Calculated properties

the reaction CH2CHCH* + O* → CH2CCH* + OH* on Rh(100) by harmonic transition-state theory on optB88-vdW//rev-vdW-DF2 (remark: the same calculation in rev-vdW-DF2 missed its lab check on barriers) → 200 °C forward rate constant per site at unit coverages, log10(k/s⁻¹) 0.5, 300 °C forward rate constant per site at unit coverages, log10(k/s⁻¹) 2.7, 400 °C forward rate constant per site at unit coverages, log10(k/s⁻¹) 4.2, log10 k_b (s⁻¹ per site, unit coverages) at 300 °C -0.2
ruthenium monosilicide in Pm-3m, Rh diffusion by exchange with a vacancy, on the Ru sublattice, in a pair with one Ru vacancy by RPBE on r2SCAN geometries (remark: not checked against measurements; an upper bound; sensitive to the numerical settings; activation energies built on it missed their lab check) → migration barrier in all three dimensions 3.67 eV, maximum saddle-point energy of the dopant-moving jumps, with the lowest dopant–vacancy pair as zero 2.86 eV
bare AlN(10-10) surface, ordered monolayer of the phosphonic acid C11H25O3P (R-PO(OH)2 → RPO3H* + H*, R = undecyl, H* on a surface anion), packing density 2.59 molecules/nm², 2 per supercell by rev-vdW-DF2 (remark: this kind of calculation missed its lab check; protons moved, so the layer isn't quite the equation's product) → monolayer height, measured from the uncoated surface's highest atom to the molecules' highest atom with H omitted 9.4 Å
bare TiN(100) surface, Sn atom (bonded to 4 Cl) of intact adsorbed SnCl4, coverage 0.86 × 10¹⁴ cm⁻² by r2SCAN+rVV10 → d(Sn–Cl) 2.64 Å, height along the surface normal, measured from the adsorbate-free slab's topmost heavy atom 3.6 Å
thermal (plasma-free) ALD of W on W(110), WF6 + Al(CH3)3 chemistry, doses: 10 Pa for 2 s then 100 Pa for 10 s, with 5 s purges by a mean-field microkinetic model on optB88-vdW//rev-vdW-DF2 (worse than guessing on published processes) (remark: this model missed its lab check; saturation is unsure, as dense layers rebuild the surface; no growth of W, with solid C favoured; that may be false, as this functional puts deposition too far uphill) → net W deposition per ALD cycle at 100 °C 0.00 atoms/nm², net W deposition per ALD cycle at 200 °C 0.00 atoms/nm², net W deposition per ALD cycle at 300 °C 0.00 atoms/nm², net W deposition per ALD cycle at 400 °C 0.00 atoms/nm²
reaction Mo(CH2CHCH2)Cp(CO)2* → Mo(cyclo[CCHCHCHCH])(CH2CHCH2)(CO)2* + H* on Mo(321) precovered with 1.8 CH2CHCH2 per nm², slab area 1.67 × 10⁻¹⁴ cm² per cell by optB88-vdW//rev-vdW-DF2 (remark: the same calculation in rev-vdW-DF2 missed its lab check on clean surfaces' barriers; the layer rearranges into a higher form than its reference, and a lower one may exist; the search may have missed a lower arrangement of the layer) → saddle-point energy with respect to the gaseous reactant -3.62 eV, difference in gas-referenced transition-state energy between the covered and clean surfaces (covered − clean) 0.54 eV
polar o-Hf0.5Zr0.5O2 with 6.25% of the cations replaced by Sn, polar-phase (111) in-plane lattice, ε_∥ = +2%, this phase in its lowest-energy epitaxial orientation, single quasirandom Hf15Zr15Sn2O64 supercell by r2SCAN meta-GGA (remark: not checked against measurements) → smallest pseudocubic lattice constant 5.084 Å, second-longest pseudocubic lattice parameter 5.110 Å, largest of the three pseudocubic cell lengths 5.340 Å
amorphous In-Ga-Zn oxide (In:Ga:Zn = 1:4:1), O atom (bonded to 2 Ga and 1 Zn; 3.35 Å from the defect) at an O vacancy (charge 0; the missing O was bonded to 1 In, 2 Ga and 1 Zn; nearest metals Ga at 1.5 Å, Zn at 1.7 Å, Ga at 2.3 Å, In at 2.3 Å and Ga at 3.5 Å) by LAK on r2SCAN geometries (remark: such values missed their lab check; a learned potential made the glass) → oxygen-17 quadrupolar coupling C_Q 4.00 MHz